amorphous InGaZnO4, Zn atom (bonded to 4 O; 3.67 Å from the defect) at interstitial H (charge -1; as a hydroxyl; nearest metals Ga at 2.7 Å, In at 2.8 Å, In at 2.8 Å, Zn at 2.9 Å and In at 2.9 Å) by DFT-r2SCAN (remark: not checked against measurements; a learned potential made the glass; it may ionize in a larger cell; metals trap two of the electrons, and in HSE06 such forms are almost never as stable as charge +1; without the cell's charged background, about 0.2 eV higher per unit of positive charge; with the core hole its sign may differ) => Zn 1s XPS binding energy shift (initial-state approximation) referenced to the mean of all Zn sites in the defect-free film 0.04 eV, Zn 1s BE shift (initial state only, same atom, defective minus pristine) -0.04 eV